DFT results

Task: estimate the r2SCAN+rVV10 result for Ag₂GeTe₃ in No. 36.
Answer: shear modulus 13.5 GPa, Young's modulus 36.9 GPa, Poisson ratio 0.37, density 6.04 g/cm³, hydrostatic bulk modulus 46.1 GPa and universal anisotropy index 0.31